CaTlSbCl6 [P312, trigonal], neutral antimony self-interstitial, 27-atom supercell by DD-RSH-CAM -> calculated widest DOS gap near the Fermi level EF 2.909 eV, calculated E_gap (HOMO-LUMO) 2.909 eV, total spin magnetic moment of the cell 1 μ_B, max. atomic spin moment ms 0.594 μ_B